Within optB88-vdW//r2SCAN+rVV10, the reaction O-[C2H6ClSi]* + Hf(NMe2)4 → O-Hf(NMe2)3* + [C2H6ClSi]NMe2 (Hf(NMe2)4 = tetrakis(dimethylamido)hafnium) at a full inhibitor layer of dichlorodimethylsilane (bound by SiMe2Cl2 + H* → SiC2H6Cl* + HCl; 3.3 per nm²) on amorphous HfO2 with 6.7 OH per nm² (1.19 nm² cell) (remark: not checked against measurements; one patch of a glass that a learned potential made) is found to have a reaction energy (from the separated reactants to the adsorbed products) of 0.72 eV.